Calculated properties

When Ir(111) with adsorbed WOCl4 and no other surface species or termination layer (coverage 0.98 per nm², intact) is calculated with rev-vdW-DF2 (remark: partly dissociated, with a bond stretched by over 18%; at best metastable, as a reacted form is lower in r2SCAN+rVV10), the shortest bond from adsorbate W to surface Ir is 2.52 Å.